{"formula": "5-layer stack of WS2 in AbA BcB CbC BcB CaC stacking", "case": "sites lettered from the bottom, anions in capitals", "xc": "rev-vdW-DF2 with spin-orbit coupling", "remark": "not checked against measurements", "conduction band minimum relative to the vacuum above (at 0.53 of the way from Γ to K) [eV]": -4.436, "share of the conduction band minimum on layer 1 from the bottom [%]": 23, "share of the conduction band minimum on layer 2 from the bottom [%]": 32, "share of the conduction band minimum on layer 3 from the bottom [%]": 17, "share of the conduction band minimum on layer 4 from the bottom [%]": 22, "share of the conduction band minimum on layer 5 from the bottom [%]": 6}